Calculated properties

anosovite-type Ta₃N₅, K_Ta, 8f Wyckoff site, 6 N neighbours, mean distance 2.09 Å by DD-RSH-CAM → closest potassium–nitrogen distance, charge state -2 2.40 Å, displacement of K from the lattice site in charge state -2 0.75 Å, closest potassium–nitrogen distance, charge state -4 2.25 Å, displacement of K from the lattice site in charge state -4 0.26 Å